When O-deficient site (V_O) with added N close to the a-Al₂O₃/a-InGa₃Zn₂O₈ interface (z = 0.3 Å into amorphous InGa₃Zn₂O₈, with z = 0 at interface 1) is calculated with hybrid DFT (HSE06) (remark: one site in one model; a metastable level; the glass itself may hold the carrier; includes a wider rearrangement of the stack; this method missed its lab check), the transition level above valence band of amorphous InGa3Zn2O8 (+2/+1) is 2.43 eV.
When dissociative splitting of N₂(ads) to 2 N(ads) over Si-terminated NbSi₂ (101̄2) is calculated with harmonic transition-state theory on optB88-vdW//rev-vdW-DF2 (remark: the same calculation in rev-vdW-DF2 missed its lab check on barriers), the log10 of the forward rate constant in s⁻¹ (200 °C) is 6.1, the log10 of the forward rate constant in s⁻¹ (300 °C) is 7.1, the log10 of the forward rate constant in s⁻¹ (400 °C) is 7.7 and the log10 of the reaction probability per collision from the gas (300 °C) is -4.8.
We ran rev-vdW-DF2 on the bond scission of adsorbed MoBr₃ that gives MoBr₂* and Br* on molybdenum (111) (remark: this method puts whole depositions too far uphill) and found that its reaction energy (each species adsorbed separately) is -0.17 eV.
When an O atom (neighbours Zn at 1.92 Å (which has 4 O), In at 2.12 Å (5 O), In at 2.14 Å (6 O), In at 2.56 Å (6 O)) in a-InGaZnO (In:Ga:Zn = 2:1:1) (quenched, defect-free, sample ID 2) is calculated with r2SCAN ΔSCF (remark: not checked against measurements; a learned potential made the glass), the core-level O 1s binding-energy shift (relative to its element's mean in the defect-free film) is -0.20 eV.
When one impact of a neutral 6.8 eV Xe atom on bare Pt(111) (incident at 45° from the normal, on a line that passes 0.44 Å from Pt at the top and 1.89 Å from Pt at the top, slab at 0 K, depths below the host's highest atom, negative above it) is calculated with r2SCAN molecular dynamics (remark: one trajectory, not a mean), the distance from the projectile to its nearest atom (at 1.3 fs) is 4.44 Å, the distance from the projectile to its nearest atom (at 24 fs) is 3.82 Å, the distance from the projectile to its nearest atom (at 44.4 fs) is 3.30 Å, the distance from the projectile to its nearest atom (at 64.8 fs) is 2.83 Å, the distance from the projectile to its nearest atom (at 85.8 fs) is 2.48 Å and the distance from the projectile to its nearest atom (at 108.8 fs) is 2.40 Å.
When a C atom (bonded to O and Co; one of 3 alike) of intact adsorbed dicobalt hexacarbonyl tert-butylacetylene on clean (110)-oriented RuAl surface (coverage = 1.00/nm2) is calculated with r2SCAN ΔSCF on r2SCAN+rVV10 geometries (remark: not checked against measurements; at best metastable, as a reacted form is lower), the core-level C 1s binding-energy shift (relative to C bonded to O and Co in gaseous CCTBA, after adding the adsorbate-free surface's work function) is -2.04 eV, the initial-state part of the C 1s shift (relative to C bonded to O and Co in gaseous CCTBA, after adding the adsorbate-free surface's work function) is -0.01 eV and the final-state (screening) part of the C 1s shift (relative to C bonded to O and Co in gaseous CCTBA, after adding the adsorbate-free surface's work function) is -2.03 eV.
We ran HSE06 ΔSCF on r2SCAN+rVV10 geometries on a surface Hf atom (bonded to 3 O and 5 F; 2.1 Å below the adsorbate-free surface's top heavy atom) beside intact adsorbed HfCl4 on fluorinated (1̄11) surface of monoclinic HfO₂ with 18.3 F atoms per nm² (coverage = 0.76/nm2) (remark: its lab check passed, but had no case like this; the surface is metastable, as it has a lower form; partly dissociated, with a bond stretched by over 18%; a bond of the surface opens; less sure for a transition metal in a compound) and found that its core-level Hf 4f7/2 binding-energy shift (relative to the substrate's own line) is 1.18 eV.
We ran r2SCAN+rVV10 on Co on Pd's site in free-standing monolayer PdSe2 (pentagonal) (remark: a lower bound, as the guest's own compounds aren't counted; not checked against measurements) and found that its formation energy when neutral (Se-rich, with Co from hcp Co) is 0.09 eV and its formation energy when neutral (Pd-rich, with Co from hcp Co) is 0.59 eV.